Simulation summary

| Crystal | System | Functional | Remark | Result |
|---|---|---|---|---|
| amorphous oxide of In and Ga in the atomic ratio 1:1 | Ga atom (bonded to 4 O; 3.60 Å from the defect) at an O vacancy with one H 2.1 Å away (charge -1; as H on metal; the missing O was bonded to 3 Ga; the metals nearest to the vacant site are Ga at 1.7 Å, In at 1.7 Å, Ga at 2.7 Å, Ga at 3.3 Å and Ga at 3.4 Å) | HSE06 on r²SCAN geometries | such values missed their lab check; a learned potential made the glass; metals trap two of the electrons, and in HSE06 such forms are almost never as stable as charge +1; includes a lasting rearrangement of the glass | quadrupole coupling C_Q of ⁷¹Ga 14.7 MHz |
| amorphous Ga-Zn oxide (Ga:Zn = 1:5) | Ga atom (bonded to 4 O; 3.57 Å from the defect) at an O vacancy holding one H (charge +1; as H on metal; the missing O was bonded to 1 Ga and 3 Zn; nearest metals Ga at 1.8 Å, Zn at 2.1 Å, Zn at 2.6 Å, Zn at 2.8 Å and Ga at 3.2 Å) | LAK on r²SCAN geometries | such values missed their lab check; a learned potential made the glass; the sign means little, as η is near 1 | quadrupole coupling C_Q of ⁷¹Ga 12.5 MHz |
| amorphous indium gallium zinc oxide with an atomic ratio of In:Ga:Zn = 2:3:1 | Ga atom (bonded to 4 O; 2.47 Å from the defect) at an O vacancy holding one H (charge +1; as H on metal; the missing O was bonded to 1 In and 2 Ga; nearest metals Ga at 1.8 Å, In at 2.2 Å, Ga at 2.5 Å, Ga at 3.4 Å and Ga at 3.8 Å) | HSE06 on r²SCAN geometries | such values missed their lab check; a learned potential made the glass | quadrupole coupling C_Q of ⁷¹Ga 30.1 MHz |
| amorphous Ga-Zn oxide (Ga:Zn = 1:2) | Ga atom (with a share of the trapped electrons; neighbours O at 1.89, 1.93 and 1.96 Å; nearest metal Ga at 2.52 Å; 1.64 Å from the defect) at an O vacancy with one H 2.8 Å away (charge -1; as H on metal; the missing O was bonded to 3 Ga; the metals nearest to the vacant site are Ga at 1.5 Å, Ga at 1.6 Å, Ga at 2.5 Å, Zn at 3.3 Å and Zn at 3.7 Å) | LAK on r²SCAN geometries | such values missed their lab check; a learned potential made the glass; metals trap two of the electrons, and in HSE06 such forms are almost never as stable as charge +1; the sign means little, as η is near 1 | quadrupole coupling C_Q of ⁷¹Ga -22.7 MHz; field-gradient asymmetry η 0.96 |
| amorphous oxide of In and Ga in the atomic ratio 1:5 | Ga atom (bonded to 4 O; 3.00 Å from the defect) at interstitial H (charge -1; as H on metal; nearest metals Ga at 1.5 Å, Ga at 3.0 Å, Ga at 3.0 Å, Ga at 3.2 Å and Ga at 3.3 Å) | r2SCAN | such values missed their lab check; a learned potential made the glass; usually not the lowest form at this charge; the sign means little, as η is near 1 | quadrupole coupling C_Q of ⁷¹Ga 14.6 MHz; field-gradient asymmetry η 0.91 |
| Ga2O3 in the amorphous state | Ga atom (bonded to 4 O; to 5 O without the defect; 2.28 Å from the defect) at an O vacancy holding two H (charge +2; as one H on metal and a hydroxyl; the missing O was bonded to 3 Ga; nearest metals Ga at 1.8 Å, Ga at 1.9 Å, Ga at 2.3 Å, Ga at 3.0 Å and Ga at 3.7 Å) | HSE06 on r²SCAN geometries | such values missed their lab check; a learned potential made the glass | quadrupole coupling C_Q of ⁷¹Ga 10.1 MHz |
| amorphous In-Ga oxide (In:Ga = 1:2) | Ga atom (bonded to 5 O at 1.86 to 2.12 Å), defect-free, quenched sample 4 | LAK on r²SCAN geometries | such values missed their lab check; a learned potential made the glass | quadrupole coupling C_Q of ⁷¹Ga -24.2 MHz |
| amorphous oxide of Ga and Zn in the atomic ratio 2:1 | Ga atom (bonded to 5 O at 1.91 to 1.97 Å), undefected host, quenched structure no. 5 | r²SCAN with semicore states | such values missed their lab check; a learned potential made the glass | quadrupole coupling C_Q of ⁷¹Ga 14.8 MHz |